First-principles data

Crystal	Case	Functional	Remark	Result
N_O in amorphous In-Ga-Zn-O (In:Ga:Zn = 5:1:6)	at an O position whose bonds measured 2.02 and 2.03 Å to Zn and 2.17 and 2.19 Å to In before the defect was created	DD-PBE0	a learned potential made the glass; not checked against measurements, and a related check on crystals missed; a single hole may be bound too weakly; one site in one model	effective two-electron correlation energy (U_eff) 0.02 eV
isolated neutral Cl–Bi diatomic system	lowest-energy state found, with respect to the isolated atoms	scalar-relativistic Hartree-Fock	not checked against measurements	interaction potential at an internuclear distance of 0.3 Å 8245.1 eV; interaction potential at an internuclear distance of 0.35 Å 5580.8 eV; interaction potential at an internuclear distance of 0.4 Å 3888.9 eV; interaction potential at an internuclear distance of 0.45 Å 2777.1 eV; interaction potential at an internuclear distance of 0.5 Å 2033.7 eV; interaction potential at an internuclear distance of 0.6 Å 1170.9 eV
Si(100)-(2×1) slab fully H-capped at the dimers, one H per dimer atom	etch step (*Si)2(*SiH)SiH + H(g) → (*Si)2SiH2 + *SiH (H• breaking the Si-Si dimer bond; doped with As; As in place of a subsurface Si, two bonds from the site), 1.18 nm² slab cell	HSE06-D3(BJ)//r²SCAN+rVV10	not checked against measurements	E(product) − E(separated reactants) -1.83 eV; reaction energy from the separated reactants to the product, at the best site found -1.87 eV
gas-phase reaction CH3CH(CH3)CHC(CH3)CH3 → Hdmpd + H2	Hdmpd: 2,4-dimethyl-1,3-pentadiene	ωB97M(2)//PBE0-D3(BJ)	not checked against measurements	molar enthalpy of reaction at 298 K 120.1 kJ mol⁻¹
gas-phase reaction Ir(mmp)3 → Ir(mmp)2 + mmp	mmp: 1-methoxy-2-methyl-2-propoxo	a collision-limit estimate on PBE0-D3(BJ)	not checked against measurements	log10 of the upper limit to the high-pressure-limit rate constant (s⁻¹) at 200 °C -1.0; log10 of the upper limit to the high-pressure-limit rate constant (s⁻¹) at 300 °C 3.0; log10 of the upper limit to the high-pressure-limit rate constant (s⁻¹) at 400 °C 5.8
amorphous SiO2 film surface with an areal OH density of 4.1/nm²	reaction [C4H7O2]* + HfCp(NMe2)3 → NMe2* + [C4H7O2]Hf(C5H5)(NMe2)2 (HfCp(NMe2)3 = (cyclopentadienyl)tris(dimethylamido)hafnium) at a full inhibitor layer of butanoic acid (bound by nPrCOOH + OH* → C4H7O2* + H2O; 3.4 per nm²), less one molecule per cell,, surface cell area 1.45 nm², p = 10 Pa	transition-state theory on HSE06-D3(BJ)//r²SCAN+rVV10	not checked against measurements; a higher saddle may lie on the way; an unconfirmed saddle; one patch of a glass that a learned potential made; the slab has a lower form; with estimated vibrations	log10(k/s⁻¹) from the adsorbed state at 250 °C -8.4
free-standing h-BN monolayer with one hexagonal ring removed and its 6 rim atoms each terminated with one H, plus one Mo adatom	where the adatom comes to rest	r²SCAN+rVV10	-	net Bader charge of Mo 0.13 e; site-projected moment of Mo (Hirshfeld scheme) 5.55 μ_B; spin moment of the whole cell (N↑ − N↓) 6 μ_B; distance of closest approach between Mo and B atoms 2.86 angstrom
freestanding polar orthorhombic (Pmn2_1) HfO2 (010) slab with 8 cation layers	orientation given in the axes of a 3.4 × 5.1 × 3.8 Å cell, both faces clean	r²SCAN+rVV10	not checked against measurements; it may have no barrier to the lower form; only metastable	average surface M–O_2c bond length 1.98 angstrom; mean Bader charge of 2-coordinate oxygen at the surface -1.24 e; average surface M–O_4c bond length 2.21 angstrom; mean Bader charge of 4-coordinate oxygen at the surface -1.35 e